Computed values

r2SCAN predicts that aluminum(III) oxide [R-3c] (corundum-type, under uniaxial compressive stress along [0001]) has a length of the most stretched Al–O bond at 0% compressive strain of 1.855 Å, a length of the most stretched Al–O bond at 0.8% compressive strain of 1.853 Å, a length of the most stretched Al–O bond at 2% compressive strain of 1.850 Å, a length of the most stretched Al–O bond at 4% compressive strain of 1.846 Å, a length of the most stretched Al–O bond at 6% compressive strain of 1.842 Å and a length of the most stretched Al–O bond at 8% compressive strain of 1.839 Å.